Simulation summary

Calculations on galena (lead sulfide) (+3.6% shear strain between [001] and [110]) with r2SCAN+SOC yield a strain energy of 2.032 meV/atom and a σ_shear of 0.647 GPa. Calculations on HfPtSe4 (P2/m) (-3.6% biaxial strain in the (100) plane) with PET-MAD-S 1.6+D3(BJ) (machine-learned potential) yield a strain energy of 20.41 meV/atom and a mean in-plane stress σ∥ (positive = tensile) of -4.180 GPa. Calculations on Cu3In2AlO6 (P-3m1) (+1% biaxial strain in the (10-10) plane, other dimensions held) with SevenNet-l3i5 (machine-learned potential) yield a strain energy of 3.090 meV/atom and a mean in-plane stress σ∥ (positive = tensile) of 3.766 GPa. With PET-OMat-S+D3(BJ) (machine-learned potential), we obtain for AgCuF4 (P21/c, No. 14) (+3.6% shear strain between [001] and [010]) a strain energy of 0.347 meV/atom and a σ_shear of 0.242 GPa. With PET-OMAD-S (machine-learned potential), we obtain for Ti7TaSiC3 (Cm) (+3% shear strain between [001] and [010]) a strain energy of 0.240 meV/atom and a σ_shear of 0.256 GPa. Calculations on ordered W0.25Mo0.75Se2 (P-6m2, No. 187) (-1% uniaxial strain along [1-100]) with rev-vdW-DF2 yield a strain energy of 1.106 meV/atom and a uniaxial stress (+ tensile, − compressive) of -1.700 GPa. Calculations on Hg2SSe (P3m1) (-1.2% biaxial strain in the (0001) plane) with PBEsol+D3(BJ) yield a strain energy of 1.710 meV/atom and a mean in-plane stress σ∥ (positive = tensile) of -0.855 GPa. Calculations on SnSi5 (P21/m, No. 11) (-1% biaxial strain in the (001) plane) with PBEsol yield a strain energy of 2.375 meV/atom and a mean in-plane stress σ∥ (positive = tensile) of -1.681 GPa. Calculations on Re3B (Cmcm) (-1% uniaxial strain along [100]) with PET-MAD-S 1.6 (machine-learned potential) yield a strain energy of 1.262 meV/atom and a uniaxial stress (+ tensile, − compressive) of -3.246 GPa. With PBE, we obtain for In2GaAlAs4 (Pm) (+2% biaxial strain in the (001) plane) a strain energy of 6.870 meV/atom and a mean in-plane stress σ∥ (positive = tensile) of 2.147 GPa. Calculations on ordered Si0.5Sn0.5 (P3m1, No. 156) (-1% biaxial strain in the (0001) plane) with GFN1-xTB (tight binding) yield a strain energy of 1.529 meV/atom and a mean in-plane stress σ∥ (positive = tensile) of -0.967 GPa. Calculations on a two-dimensional (2D) nanosheet of ZrSnSe4 (+1.5% biaxial strain in its plane) with PBEsol yield a strain energy of 4.268 meV/atom and an average in-plane stress (tensile positive) of 1.046 N/m. With PET-MAD-S 1.6 (machine-learned potential), we obtain for ZrTiVSi3 (Amm2, No. 38) (+1.5% shear strain between [001] and [010]) a strain energy of 1.003 meV/atom and a σ_shear of 1.356 GPa. Calculations on ordered Hf0.5Ti0.5Ge (Cmmm, No. 65) (+2.25% biaxial strain in the (100) plane, other dimensions held) with PBEsol (remark: doubtful) yield a strain energy of 13.01 meV/atom. Calculations on marcasite-type osmium diphosphide (-1% uniaxial strain along [100]) with MACE-MPA-0 (machine-learned potential) yield a strain energy of 1.333 meV/atom and a uniaxial stress (+ tensile, − compressive) of -2.864 GPa. Calculations on Na2MnCoAs2 (P-4m2, No. 115) (-1.6% biaxial strain in the (110) plane) with MACE-MPA-0 (machine-learned potential) yield a strain energy of 2.210 meV/atom and a mean in-plane stress σ∥ (positive = tensile) of -1.266 GPa. With SevenNet-0 (machine-learned potential), we obtain for ordered Co2Hf0.5Zr0.5Si2 (C2/m, No. 12) (+3.6% shear strain between [001] and [010]) a strain energy of 3.648 meV/atom and a σ_shear of 2.433 GPa. With rev-vdW-DF2, we obtain for a two-dimensional (2D) nanosheet of ordered Sn0.5Ge0.5S0.25Se0.75 (-0.5% biaxial strain in its plane) a strain energy of 0.431 meV/atom and an average in-plane stress (tensile positive) of -0.496 N/m. Calculations on α-gallium nitride (+0.8% biaxial strain in the (11-20) plane) with GFN1-xTB (tight binding) yield a strain energy of 1.020 meV/atom and a mean in-plane stress σ∥ (positive = tensile) of 1.560 GPa. With PBE, we obtain for cubic zinc telluride (+1.2% biaxial strain in the (001) plane) a strain energy of 1.456 meV/atom and a mean in-plane stress σ∥ (positive = tensile) of 0.702 GPa. Calculations on ZrBeSi (P63/mmc, No. 194) (-3% biaxial strain in the (11-20) plane) with SCAN yield a strain energy of 29.41 meV/atom and a mean in-plane stress σ∥ (positive = tensile) of -11.48 GPa. With r²SCAN, we obtain for LaYO3 (P-3m1) (+1% biaxial strain in the (10-10) plane, other dimensions held) a strain energy of 2.569 meV/atom and a mean in-plane stress σ∥ (positive = tensile) of 2.673 GPa. Calculations on cuprite-type silver oxide (-2.4% biaxial strain in the (001) plane) with PBE yield a strain energy of 0.779 meV/atom and a mean in-plane stress σ∥ (positive = tensile) of -0.290 GPa. Calculations on a two-dimensional (2D) nanosheet of Hf2ZrS6 (-0.75% biaxial strain in its plane) with PET-MAD-S 1.6 (machine-learned potential) yield a strain energy of 1.221 meV/atom and an average in-plane stress (tensile positive) of -0.678 N/m. Calculations on ilmenite-type manganese metagermanate (R-3, No. 148) (+1.6% biaxial strain in the (0001) plane) with rigid-ion Morse (force field) yield a strain energy of 6.987 meV/atom and a mean in-plane stress σ∥ (positive = tensile) of 6.515 GPa. Calculations on ScInO3 (R-3) (+0.5% biaxial strain in the (0001) plane) with PBEsol yield a strain energy of 0.568 meV/atom and a mean in-plane stress σ∥ (positive = tensile) of 1.644 GPa. Calculations on IrPt2NiSi4 (Pm) (+0.75% biaxial strain in the (100) plane) with MACE-MPA-0 (machine-learned potential) yield a strain energy of 1.516 meV/atom and a mean in-plane stress σ∥ (positive = tensile) of 2.239 GPa. Calculations on body-centered cubic tungsten (+2% biaxial strain in the (001) plane, other dimensions held) with GFN1-xTB (tight binding) yield a strain energy of 25.36 meV/atom and a mean in-plane stress σ∥ (positive = tensile) of 10.95 GPa. Calculations on WSiC2 (Cm, No. 8) (-0.5% uniaxial strain along [100]) with r²SCAN yield a strain energy of 0.329 meV/atom and a uniaxial stress (+ tensile, − compressive) of -1.732 GPa. Calculations on Fe2PtPdNi8 (Pm, No. 6) (-4.5% uniaxial strain along [001], other dimensions held) with PBE (remark: doubtful) yield a strain energy of 25.59 meV/atom. With PBE, we obtain for Ru5GeSi2 (P2/m, No. 10) (-1% biaxial strain in the (100) plane) a strain energy of 3.002 meV/atom and a mean in-plane stress σ∥ (positive = tensile) of -3.674 GPa. With PET-OMAD-S (machine-learned potential), we obtain for Ga2AlAs3 (P3m1) (-1.6% biaxial strain in the (10-10) plane) a strain energy of 4.906 meV/atom and a mean in-plane stress σ∥ (positive = tensile) of -2.185 GPa.